We ran GGA-PBEsol on a sheet of vanadium chloride (VCl$_3$) (biaxial strain ε$_∥$ = +4.5%) and found that its mean nearest-neighbor separation is 2.362 Å, its thickness between the outermost atoms is 2.681 Å, its shortest Cl–X distance (X in the first shell) is 2.362 Å and its longest Cl bond length in the first coordination shell is 2.362 Å.

We ran GGA-PBE on YAlSi$_2$O$_7$ (C2) and found that its lowest Γ-point phonon frequency excluding acoustic modes (imaginary reported as negative) is 103.8 cm^-1.

When tungsten hafnium silicide (WHf$_3$Si$_4$) (Pmm2) is calculated with GGA-PBEsol, the N(E) within ~0.2 eV of E$_F$ is 0.517 states/eV per atom.

We ran PBEsol0 on a sheet of Bi$_6$SSe$_4$Te$_4$ (remark: doubtful) and found that its electron affinity (EA) is 4.62 eV.

We ran SevenNet-l3i5 (machine-learned potential) on Li2GeTeO6 (R3) and found that its cell volume per atom is 9.8 Å³ per atom.

We ran r²SCAN on potassium cadmium iodide (KCdI$_3$) (Pm$\bar{3}$m) and found that its lowest Γ-point phonon frequency excluding acoustic modes (imaginary reported as negative) is -33.83 cm^-1.

When Ca$_3$GeS (Pm$\bar{3}$m) is calculated with GGA-PBE, the compression modulus is 39 GPa.

When nickel oxide (NiO$_2$) (I4/m) is calculated with vdW-DF2, the formation energy per atom is -0.88 eV per atom.

When intermetallic Cu$_5$Sn$_3$ (P$\bar{6}$m2) (lattice parameters set to Cu$_5$Co$_3$ values) is calculated with GGA-PBE, the calculated E$_g$ is 0.00 eV.

When Mg$_2$Ge$_3$O$_8$ (P6$_3$mc) is calculated with GGA-PBE, the calculated minimum direct band gap is 2.555 eV.

When CrW$_3$C$_2$N$_2$ (Fmm2) (+1.2% isotropic strain within the (001) plane) is calculated with r²SCAN, the cell volume per atom is 10.0 Å³ per atom.

When AsI$_3$ (R$\bar{3}$) is calculated with rev-vdW-DF2, the lowest Γ-point phonon frequency excluding acoustic modes (imaginary reported as negative) is 42.56 cm^-1.